DFT results

At the r2SCAN+rVV10 level, the etch step (*Si)2(*SiH)SiCl + HCl(g) → (*Si)2SiCl2 + *SiH2 (HCl breaking the Si-Si dimer bond) on Si(100)-(2×1):H with one H on each dimer atom (1.18 nm² cell) shows a length of the Si–Cl bond formed in the reaction, in the product geometry of 2.07 Å and a length of the Si–H bond formed in the reaction, in the product geometry of 1.48 Å.